Calculated properties

formula & space group & case & theory & frequency of the lowest Γ-point optical mode (negative values denote imaginary frequencies) [cm^-1] \\
\hline
orthorhombic GaCl & Cmcm, no. 63 & uniaxial strain ε = +0.8% along [001] & rVV10 & 50.07 \\